With PBEsol (partly with r²SCAN force constants) + T-matrix and Boltzmann transport, we obtain for a Pd-on-C substitution in 4H-SiC (4H polytype, C(h) site, q = +2, no phonon-carrier scattering, directionally averaged) (remark: the same calculation in r2SCAN missed its lab check on dopants that give free carriers; the defect's scattering is probably a little low; from a small supercell, whose images affect the defect strongly) a κph (T = 300 K, n_def = 1 × 10¹⁷ cm⁻³) of 423 W/m-K, a phononic thermal conductivity at 300 K with 1 × 10¹⁸ defects per cubic centimeter of 406 W/m-K, a phonon contribution to the thermal conductivity at 300 K with 1 × 10¹⁹ defects per cm³ of 330 W/m-K and a lattice thermal conductivity (LTC) with 1 × 10^20 defects/cm^3 at T = 300 K of 149 W/m-K.